Simulation summary

Q: What does LDA give for the (111) surface of NiSi2 [Fm-3m] (12.4 Å film)?
A: The DOS within ~0.2 eV of E_F is 0.308 states/eV per atom.

Q: What does RPBE give for a nanosheet of 1T-chromium ditelluride (4 layers thick)?
A: The DOS within ~0.2 eV of E_F is 0.523 states/eV per atom, the spin polarisation near the Fermi level is 48.51 % and the largest on-site spin moment is 2.604 μB.